Calculated properties

Q: What does PET-OMat-S (machine-learned potential) give for GaAl4P5 [I-4]?
A: The c44 is 61.48 GPa.

Q: What does MACE-MPA-0 (machine-learned potential) give for BaCaTiRuO6 [Pmmm, No. 47]?
A: The cell volume per atom is 12.6 Å³/atom.

Task: estimate the rev-vdW-DF2 result for an atomically thin sheet of SnGeSeTe [Pmc21, No. 26] (1L nanosheet).
Answer: calculated smallest valence-to-conduction band gap at the same k-point 0.958 eV

Q: What does AM05 give for RbSrAu10 [P6/mmm, No. 191] (remark: doubtful)?
A: The N(E) within ~0.4 eV of EF is 0.327 states/eV per atom.

Q: What does PBEsol give for the wurtzite cuprous iodide (10-10) surface [P63mc, No. 186] (slab thickness = 10.9 Å)?
A: The surface energy γ is 0.16 J m-2.

Q: What does PBE+D3(BJ) give for the neutral Va_Ga defect (site 5 of 8) in Ga8Se7S [P3m1, No. 156] (supercell size: 48 atoms)?
A: The calculated largest gap near EF is 0.272 eV and the calculated ε(lowest unoccupied) − ε(highest occupied) is 0.000 eV.

Task: estimate the HSE06 result for the boron nitride (110) surface [F-43m, No. 216] (slab thickness = 6.4 Å).
Answer: IP 7.47 eV

Task: estimate the LDA result for NbWS4 [Cm].
Answer: enthalpy of formation -1.23 eV/atom

Q: What does SevenNet-l3i5+D3(BJ) (machine-learned potential) give for the neutral Al_Ga defect (site 1 of 2) in InGa5Al2N8 [I-4m2, No. 119] (32 atoms per supercell, pure elements as reference)?
A: The formation energy E_f is -1.82 eV.

Q: What does WC give for a neutral Na vacancy in O3-NaCoO2 [R-3m] (28-atom cell, from the pure elements) (remark: doubtful: it includes the strain energy of another functional's geometry)?
A: The formation energy E_f is 1.57 eV.

Q: What does PBEsol give for a (10-10) film of ZrN (about 8 Å thick, with V for the outermost Zr)?
A: The workfunction is 3.15 eV.

Task: estimate the r²SCAN result for the C_N defect (site 1 of 6) in Ga3AlN3As [P3m1, No. 156] (dopant: C, 5.56%).
Answer: N(E) within ~0.4 eV of EF 0.063 states/eV per atom